monoclinic La2PdScO6 (lanthanum palladium scandium oxide) (C2/m)
functional: r2SCAN meta-GGA
remark: has imaginary modes
most imaginary phonon frequency: -79 cm-1
highest phonon frequency: 697 cm-1

rhombohedral O12 S3 Zn1 Zr1 (R3c)
functional: r2SCAN meta-GGA
remark: has imaginary modes
most imaginary phonon frequency: -53 cm-1
highest phonon frequency: 1362 cm-1

rhombohedral YAg6F12 (yttrium silver fluoride) (R-3)
functional: r2SCAN meta-GGA
remark: has imaginary modes
most imaginary phonon frequency: -21 cm-1

hexagonal TiS2 (titanium sulfide) (P63/mmc)
functional: r2SCAN+rVV10
remark: has imaginary modes
most imaginary phonon frequency: -34 cm-1

delafossite PrCuO2
functional: r2SCAN meta-GGA
remark: has imaginary modes
most imaginary phonon frequency: -11 cm-1
highest phonon frequency: 720 cm-1
highest longitudinal phonon frequency at gamma: 708 cm-1

monoclinic ZrVO4 (zirconium vanadium oxide) (P21/c)
functional: r2SCAN+U
remark: has imaginary modes
most imaginary phonon frequency: -212 cm-1
highest phonon frequency: 798 cm-1

orthorhombic Cu2O (copper oxide) (Cmcm)
functional: r2SCAN meta-GGA
remark: has imaginary modes
most imaginary phonon frequency: -23 cm-1
highest phonon frequency: 697 cm-1
highest longitudinal phonon frequency at gamma: 697 cm-1

tetragonal Pb9TiO11 (lead titanium oxide) (P4)
functional: r2SCAN+rVV10
remark: has imaginary modes
most imaginary phonon frequency: -47 cm-1
highest phonon frequency: 806 cm-1
highest longitudinal phonon frequency at gamma: 755 cm-1

Cs2SrP2O7 (C2/c)
functional: r2SCAN meta-GGA
remark: has imaginary modes
most imaginary phonon frequency: -21 cm-1
highest phonon frequency: 1185 cm-1
highest longitudinal phonon frequency at gamma: 1185 cm-1

triclinic AgAuF5 (silver gold fluoride) (P-1)
functional: r2SCAN meta-GGA
remark: has imaginary modes
most imaginary phonon frequency: -21 cm-1
highest phonon frequency: 617 cm-1
highest longitudinal phonon frequency at gamma: 617 cm-1

Sr3AsN (Imma)
functional: r2SCAN+rVV10
remark: has imaginary modes
most imaginary phonon frequency: -38 cm-1
highest phonon frequency: 438 cm-1
highest longitudinal phonon frequency at gamma: 427 cm-1

tetragonal BaLaRhO4 (barium lanthanum rhodium oxide) (I4mm)
functional: r2SCAN meta-GGA
remark: has imaginary modes
most imaginary phonon frequency: -15 cm-1